Computed values

| compound | case | theory | remark | total cross section for ionization by electron impact at 50 eV [Å²] | total cross section for ionization by electron impact at 70 eV [Å²] | total cross section for ionization by electron impact at 100 eV [Å²] | total cross section for ionization by electron impact at 200 eV [Å²] | total cross section for ionization by electron impact at 500 eV [Å²] | total cross section for ionization by electron impact at 1000 eV [Å²] |
|---|---|---|---|---|---|---|---|---|---|
| gaseous AlH(OtBu) | name: (tert-butoxo)hydridoaluminium | binary-encounter-Bethe (BEB) theory on Hartree-Fock orbitals with an ωB97M-V threshold | not checked against measurements | 14.5 | 15.3 | 14.8 | 11.7 | 6.83 | 4.13 |
| gaseous Zr(OEt) | name: ethoxozirconium | binary-encounter-Bethe (BEB) theory on Hartree-Fock orbitals with an ωB97M-V threshold | not checked against measurements; Hartree-Fock's electronic state may differ from DFT's | 12.4 | 12.6 | 12.0 | 9.34 | 5.45 | 3.30 |